Simulation summary

According to HSE06+D3(BJ), a 2D form of ordered In0.5Ga0.5Se (two monolayers in the same orientation, selenium above gallium) has a calculated direct gap Eg,dir of 1.921 eV. According to PET-OMat-S (machine-learned potential), ordered Ta0.5Nb0.5MnFe (Imm2) (SL with (m, n) = (1, 1)) has an E_f of -0.19 eV/atom.